Calculations on ordered SnS0.8Se0.2 in I4/mmm with LDA yield a heat of formation of -0.50 eV/atom.